Simulation summary

Compound, Symmetry, System, Functional, Remark, Result, measured
Pt4Zr, "I4/m, No. 87", -, GGA-PBE, -, theoretical density 17.45 g/cm^3; cohesive energy per atom 6.39 eV atom⁻¹; DOS at the Fermi level 1.04 per eV per atom, -
RhNaO2, "Fd-3m, No. 227", -, r²SCAN, -, magnetization M 0.0 μB per atom, -
Sm2NiIrO6, P21/c, -, HSE06, 4f levels left out, calculated band gap 1.3 eV, -
Mg9CuO10, "C2/m, No. 12", -, r²SCAN, -, magnetization M 0.0 μB per atom, -
CuMg2As2, "P3m1, No. 156", -, GGA-PBEsol, -, theoretical density 4.62 g/cm^3; DOS at the Fermi level 0.36 per eV per atom, -
Ag2GeS3, "Cmc2_1, No. 36", -, r²SCAN, -, high-frequency dielectric constant ε∞ (r2SCAN) 7.19, -
TlBa2NbO6, P4mm, -, HSE06, -, calculated direct band gap 3.80 eV; theoretical density 7.35 g/cm^3; energy relative to the most stable decomposition products 13 meV/atom, -
Cr2La3N6, "I4/mmm, No. 139", ISPIN = 1, r²SCAN, -, average volume per atom 13 Å³ per atom, -
As2S, P21/m, -, r2SCAN+rVV10, -, magnetization M 0.0 μB per atom, -
Li2CN2, "I4/mmm, No. 139", -, r²SCAN, -, theoretical density 1.54 g/cm^3; energy relative to the most stable decomposition products -366 meV/atom; cohesive energy per atom 4.83 eV atom⁻¹, density 1.51 g/cm³ (tetragonal)
SnBaK2Te4, "I-42m, No. 121", -, r²SCAN, -, theoretical density 4.59 g/cm^3; energy relative to the most stable decomposition products 5 meV/atom; cohesive energy per atom 3.17 eV atom⁻¹, "SnBaK2Te4 (cubic): density 4.745 g/cm³ (single crystal, calculated from X-ray cell)"
NaLu2AuO4, P-3m1, -, r2SCAN+rVV10, -, calculated band gap 2.9 eV, -
VKP2S7, "C2, No. 5", -, a test of r2SCAN's magnetic order (no splitting calculated), -, mean AM spin splitting at the HSE06 level 0.000 eV, -
Sn2Ca3NaK, "R3m, No. 160", -, r²SCAN, -, theoretical density 3.01 g/cm^3; energy relative to the most stable decomposition products 37 meV/atom; cohesive energy per atom 2.62 eV atom⁻¹, -
Co2IrGa2, P4/mmm, -, LDA, the magnetic order is undecided, magnetization M 0.3 μB per atom, -
LiVF3, R-3, -, HSE06, -, calculated band gap 4.4 eV, -